Simulation summary

compound, method, remark, result
single Si adatom on a MoS2 monolayer, transition-state theory on r2SCAN+rVV10, this method missed its lab check on barriers; assumes that the spin changes freely along the path; functionals disagree on its spin, site-to-site jump frequency per path along the easiest direction at 25 °C 1.2e+08 s⁻¹; site-to-site jump frequency per path along the easiest direction at 100 °C 7.4e+08 s⁻¹; site-to-site jump frequency per path along the easiest direction at 250 °C 6e+09 s⁻¹; site-to-site jump frequency per path along the easiest direction at 400 °C 1.9e+10 s⁻¹
single Cr atom adsorbed on Mo(110), transition-state theory on PBEsol with r2SCAN+rVV10's prefactor, the same calculation in r2SCAN+rVV10 missed its lab check on barriers; functionals disagree on its spin, site-to-site jump frequency per path along the easiest direction at 25 °C 570000 s⁻¹; site-to-site jump frequency per path along the easiest direction at 100 °C 1.2e+07 s⁻¹; site-to-site jump frequency per path along the easiest direction at 250 °C 4e+08 s⁻¹; site-to-site jump frequency per path along the easiest direction at 400 °C 2.8e+09 s⁻¹
isolated Ni_ad on pseudomorphic Ni_2ML/Cu(111), transition-state theory on PBEsol, "not checked against measurements; the added element's arrangement is assumed; only a scale, as the barrier is under 3 kT", site-to-site jump frequency per path along the easiest direction at 100 °C 2.2e+11 s⁻¹; site-to-site jump frequency per path along the easiest direction at 250 °C 4.5e+11 s⁻¹; site-to-site jump frequency per path along the easiest direction at 400 °C 6.7e+11 s⁻¹
lone Pd adatom on a single pseudomorphic Pd layer supported on Ru(0001), transition-state theory on r2SCAN+rVV10, "not checked against measurements; the added element's arrangement is assumed; only a scale, as the barrier is under 3 kT", site-to-site jump frequency per path along the easiest direction at 100 °C 1e+11 s⁻¹; site-to-site jump frequency per path along the easiest direction at 250 °C 2.2e+11 s⁻¹; site-to-site jump frequency per path along the easiest direction at 400 °C 3.4e+11 s⁻¹
single P atom adsorbed on Co(0001), transition-state theory on RPBE, the same calculation in r2SCAN+rVV10 missed its lab check on barriers, site-to-site jump frequency per path along the easiest direction at 25 °C 2e+10 s⁻¹; site-to-site jump frequency per path along the easiest direction at 100 °C 5.9e+10 s⁻¹; site-to-site jump frequency per path along the easiest direction at 250 °C 2e+11 s⁻¹
isolated Ag_ad on pseudomorphic Ag_2ML/W(110), transition-state theory on PBEsol with r2SCAN+rVV10's prefactor, not checked against measurements; probably depends on the cell's size; the added element's arrangement is assumed, site-to-site jump frequency per path along the easiest direction at 25 °C 3.9e+07 s⁻¹; site-to-site jump frequency per path along the easiest direction at 100 °C 3.5e+08 s⁻¹; site-to-site jump frequency per path along the easiest direction at 250 °C 4.1e+09 s⁻¹; site-to-site jump frequency per path along the easiest direction at 400 °C 1.6e+10 s⁻¹
single Ge atom adsorbed on Ir(111), transition-state theory on RPBE with r2SCAN+rVV10's prefactor, the same calculation in r2SCAN+rVV10 missed its lab check on barriers, site-to-site jump frequency per path along the easiest direction at 25 °C 3.8e+09 s⁻¹; site-to-site jump frequency per path along the easiest direction at 100 °C 1.4e+10 s⁻¹; site-to-site jump frequency per path along the easiest direction at 250 °C 6.1e+10 s⁻¹
single Rh adatom on Rh(111) with 25% of the surface-layer atoms replaced by Ag, transition-state theory on RPBE with PBEsol's prefactor, not checked against measurements; functionals disagree on its spin; the added element's arrangement is assumed, site-to-site jump frequency per path along the easiest direction at 25 °C 0.0012 s⁻¹; site-to-site jump frequency per path along the easiest direction at 100 °C 1.4 s⁻¹; site-to-site jump frequency per path along the easiest direction at 250 °C 4400 s⁻¹; site-to-site jump frequency per path along the easiest direction at 400 °C 380000 s⁻¹
isolated Mo adatom on Ta(110) whose top layer contains Ni at a fraction of 1/4, transition-state theory on PBEsol, not checked against measurements; the added element's arrangement is assumed, site-to-site jump frequency per path along the easiest direction at 25 °C 2.2e-15 s⁻¹; site-to-site jump frequency per path along the easiest direction at 100 °C 6.8e-10 s⁻¹; site-to-site jump frequency per path along the easiest direction at 250 °C 0.0012 s⁻¹; site-to-site jump frequency per path along the easiest direction at 400 °C 3.5 s⁻¹
one W atom adsorbed on O-covered TiN(111) (1 ML O at the positions of the next N plane), transition-state theory on RPBE with r2SCAN+rVV10's prefactor, the same calculation in r2SCAN+rVV10 missed its lab check on barriers; an idealized termination, site-to-site jump frequency per path along the easiest direction at 25 °C 9.8e-10 s⁻¹; site-to-site jump frequency per path along the easiest direction at 100 °C 2.3e-05 s⁻¹; site-to-site jump frequency per path along the easiest direction at 250 °C 2.1 s⁻¹; site-to-site jump frequency per path along the easiest direction at 400 °C 1200 s⁻¹
single Ag atom adsorbed on the Cl-passivated Si(100)-2×1 surface with one Cl per dimer atom, transition-state theory on rev-vdW-DF2 with r2SCAN+rVV10's prefactor, "the same calculation in r2SCAN+rVV10 missed its lab check on barriers; only a scale, as the barrier is under 3 kT", site-to-site jump frequency per path along the easiest direction at 400 °C 6.2e+10 s⁻¹
lone Ir adatom on otherwise adsorbate-free α-Al2O3(0001), transition-state theory on r2SCAN+rVV10, this method missed its lab check on barriers; assumes that the spin changes freely along the path, site-to-site jump frequency per path along the easiest direction at 25 °C 7.4e+06 s⁻¹; site-to-site jump frequency per path along the easiest direction at 100 °C 1.1e+08 s⁻¹; site-to-site jump frequency per path along the easiest direction at 250 °C 2.3e+09 s⁻¹; site-to-site jump frequency per path along the easiest direction at 400 °C 1.3e+10 s⁻¹